DFT results

## 4H-silicon carbide, S_C-As_Si pair, most stable configuration of each charge state
HSE06 results
remark: not checked against measurements
lowest eigenvalue of the elastic dipole tensor in charge state +1, with the Fermi level at the VBM (positive for lattice expansion): 20.4 eV
middle eigenvalue of the elastic dipole tensor, charge state +1, E_F at the valence band maximum (positive for lattice expansion): 20.4 eV
largest eigenvalue of the defect force-dipole tensor at charge +1, with the Fermi level at the valence band edge (positive when the defect expands the lattice): 22.0 eV

## c-indium oxide, Mg_In-Hf_In pair, most stable configuration of each charge state
HSE06 results
remark: not checked against measurements
lowest principal elastic dipole moment at charge 0 (positive sign: defect expands the lattice): -6.8 eV
intermediate eigenvalue of the elastic dipole tensor in charge state 0 (positive for lattice expansion): -6.2 eV
largest principal value of the elastic dipole tensor in charge state 0 (positive for lattice expansion): -5.8 eV

## θ-Al2O3 (space group C2/m), interstitial Fe, in the lowest form on its migration path
PBEsol results
remark: the supercell may bias an open shell's anisotropy; not checked against measurements
lowest eigenvalue of the elastic dipole tensor in charge state +1, with the Fermi level at the VBM (positive for lattice expansion): 8.9 eV
middle eigenvalue of the elastic dipole tensor, charge state +1, E_F at the valence band maximum (positive for lattice expansion): 15.5 eV
largest eigenvalue of the defect force-dipole tensor at charge +1, with the Fermi level at the valence band edge (positive when the defect expands the lattice): 18.7 eV

## monoclinic HfO2 (space group P21/c), C on O's site next to Sc on Hf's site, in its lowest form at each charge
HSE06 results
remark: not checked against measurements
lowest eigenvalue of the elastic dipole tensor in charge state +3, with the Fermi level at the VBM (positive for lattice expansion): 1.6 eV
middle eigenvalue of the elastic dipole tensor, charge state +3, E_F at the valence band maximum (positive for lattice expansion): 10.1 eV
largest eigenvalue of the defect force-dipole tensor at charge +3, with the Fermi level at the valence band edge (positive when the defect expands the lattice): 11.2 eV